DFT results

* monoclinic Sb4STe5 (space group Cm), freestanding sheet, 1L nanosheet: r2SCAN+D3(BJ) formation energy from the elements -0.08 eV per atom